{"formula": "unsupported 8-cation-layer ZrO2 (112) slab cleaved from the tetragonal P42/nmc phase", "case": "3 adsorbed NH3 per face per 37 Å² surface unit cell, indices based on a 3.6 × 3.6 × 5.2 Å unit cell", "xc": "LDA on r2SCAN+rVV10 geometries", "remark": "not checked against measurements", "energy of the parent bulk crystal relative to the bulk monoclinic (P21/c) phase [meV per cation]": 54.7}
{"formula": "unsupported 8-cation-layer Hf0.5Zr0.5O2 (100) slab cleaved from the tetragonal P42/nmc phase", "case": "hkl for a 3.6 × 3.6 × 5.2 Å cell, Hf/Zr planes alternating, 1 × (O → 2 F) per face per 37 Å²", "xc": "HSE06 on r2SCAN+rVV10 geometries", "remark": "not checked against measurements", "energy of the parent bulk crystal relative to the bulk monoclinic (P21/c) phase [meV per cation]": 124.3}